hexagonal La (0001)/monoclinic Ag2SiS3 (10-1) / r2SCAN+rVV10 with HSE06 band edges (remark: this method failed a lab check: a barrier's change between two metals on one substrate) / electron barrier 0.76 eV / hole barrier 1.75 eV
hexagonal AuSn (10-10)/tetragonal BaTiO3 (100) / r2SCAN+rVV10 with HSE06 band edges (remark: this method failed a lab check: a barrier's change between two metals on one substrate) / electron barrier 0.13 eV / hole barrier 3.16 eV
I4/mmm HfH2(101) on I-42d CuBSe2(110) / r2SCAN+rVV10 with HSE06 band edges (remark: this method failed a lab check: a barrier's change between two metals on one substrate) / electron barrier 1.29 eV / hole barrier 1.05 eV
AgMg(110) on ZrO2(110) (polar orthorhombic hafnia structure) / r2SCAN+rVV10 with HSE06 band edges / electron barrier 1.21 eV
SiGe (100)/Nb3Sn interface / r2SCAN with HSE06 band edges (remark: this method failed its lab check) / electron barrier 0.60 eV / hole barrier 0.44 eV
TaN (10-10) (P-6m2)/α-Zn2SiO4 (11-20) / r2SCAN+rVV10 with HSE06 band edges (remark: this method failed a lab check: a barrier's change between two metals on one substrate) / electron barrier 1.46 eV / hole barrier 3.39 eV
Al(111) on YF3(001) (β-YF3 structure) / r2SCAN+rVV10 with HSE06 band edges / electron barrier 3.35 eV
Si (111)/C49-TiSi2 interface, with F segregated at the interface / r2SCAN with HSE06 band edges (remark: this method failed its lab check) / electron barrier 0.37 eV / hole barrier 0.75 eV
Au (111)–Li3PO4 (110) (lithiophosphate structure) interface / r2SCAN+rVV10 with HSE06 band edges / electron barrier 5.60 eV
AlGaN2 (10-10)/ScRu interface / r2SCAN with HSE06 band edges (remark: this method failed its lab check) / electron barrier 1.54 eV / hole barrier 2.64 eV
cubic ScSe (100)/cubic MgAl2O4 (110) / r2SCAN+rVV10 with HSE06 band edges (remark: this method failed a lab check: a barrier's change between two metals on one substrate) / electron barrier 2.72 eV / hole barrier 4.55 eV
Ga2AsP (001)/ZrRh3 interface / r2SCAN with HSE06 band edges (remark: this method failed its lab check) / electron barrier 1.01 eV / hole barrier 0.80 eV
bcc Nb (100)/cubic GeTe (100) / r2SCAN+rVV10 with HSE06 band edges (remark: this method failed a lab check: a barrier's change between two metals on one substrate) / electron barrier 0.43 eV / hole barrier -0.15 eV
cubic NbN (100)/orthorhombic SrSi6N8 (100) / r2SCAN+rVV10 with HSE06 band edges (remark: this method failed a lab check: a barrier's change between two metals on one substrate) / electron barrier 2.31 eV / hole barrier 2.13 eV
P42/mnm MoO2(101) on F-43m ScPtSb(110) / r2SCAN+rVV10 with HSE06 band edges (remark: this method failed a lab check: a barrier's change between two metals on one substrate) / electron barrier 0.94 eV / hole barrier -0.16 eV
orthorhombic TaNi3 (100)/hexagonal BeO (10-10) / r2SCAN+rVV10 with HSE06 band edges (remark: this method failed a lab check: a barrier's change between two metals on one substrate) / electron barrier 4.81 eV / hole barrier 4.78 eV